r²SCAN+rVV10 with HSE06 band edges gives a β-W(110)/eulytite-type Bi4Ge3O12(110) stack (remark: this method failed a lab check: a barrier's change between two metals on one substrate) an electron barrier of 1.24 eV.

r²SCAN + spin-orbit coupling gives intermetallic Sc5Co4Ir (P4/mmm) a magnetic anisotropy constant of -0.038 MJ/m³ and a magnetic anisotropy energy of -0.0094 meV per magnetic atom.

r²SCAN predicts that InAl3N4 (indium aluminum nitride) (Cm) has a thermal expansion at 300 K (a) of 3.4 ppm/K, a thermal expansion at 300 K (b) of 3.5 ppm/K and a thermal expansion at 300 K (c) of 3.8 ppm/K.

r²SCAN gives intermetallic Mg6IrAg5 (Immm) a field gradient Vzz (Ir) of 2.66 ×10²¹ V/m², a field gradient's asymmetry (Ir) of 0.30, a quadrupole coupling size (Ir) of 52.5 MHz and a highest NQR line (Ir) of 26.7 MHz.

r²SCAN predicts that intermetallic CoPt2Zn (P4/mmm) has a states at Fermi level with spin-orbit coupling of 0.35 per eV per atom.

r²SCAN predicts that intermetallic Cu2Au2Sn (P4/mbm) has a quadrupole coupling size (Au) of 135 MHz and a highest NQR line (Au) of 74.4 MHz.

r²SCAN+rVV10 gives the Mössbauer signal from 197Au nuclei in AuBr2Cl (P2_1/c) a quadrupole splitting (Au) of -0.77 mm/s, a field gradient Vzz (Au) of -6.64 ×10²¹ V/m² and a field gradient's asymmetry (Au) of 0.76.

r²SCAN + spin-orbit coupling predicts that NaMn(SO4)2 (C2/m) has a magnetic anisotropy constant of 0.058 MJ/m³ and a magnetic anisotropy energy of 0.053 meV per magnetic atom.

r²SCAN+U+rVV10 predicts that ZnMn3O10 (zinc manganese oxide) (P1) has a net magnetic moment of 0.6 μB per atom.

r²SCAN predicts that Co3B on 4H-SiC(0001) has an interface energy of 1.74 J/m².

r²SCAN predicts that amorphous Fe-B-Co alloy (30 at.% B and 25 at.% Co, balance Fe) (remark: a learned potential made the glass; the density missed its lab check) has a Young's modulus of 176.280 GPa, a mean coordination by solid-angle shells of 11.815 and a mean bond length by solid-angle shells of 2.387 Å.

r²SCAN gives intermetallic YbHfIr2 (P4/mmm) a quadrupole coupling size (Ir) of 103 MHz and a highest NQR line (Ir) of 51.6 MHz.

r²SCAN predicts that AgCO3 (C2/c) (temperature: 300 K) has a lattice thermal conductivity (b) of 5.1 W/(m K) and a lattice thermal conductivity (c) of 1.6 W/(m K).

r²SCAN + spin-orbit coupling predicts that CsLiMnSe2 (cesium lithium manganese selenide) (I-4m2) has an orbital moments (spins along c, Mn) of 0.019 μB and an orbital moments (spins along [1 −1 0], Mn) of 0.015 μB.

r²SCAN predicts that intermetallic BaCaPt2Sn2 (P-3m1) has a field gradient Vzz (Pt) of 20.3 ×10²¹ V/m² and a field gradient's asymmetry (Pt) of 0.00.

r²SCAN+U+rVV10 predicts that CaFeCl6 (C2/c) has an electron mass within layers of 28 m_e, an electron density of states mass of 8.0 m_e, an effective density of conduction states at 300 K of 5.7e+20 per cm³, a distance to the next conduction band of its spin of 0.00 eV, a hole mass of 3.7 m_e and a hole mass within layers of 5.9 m_e.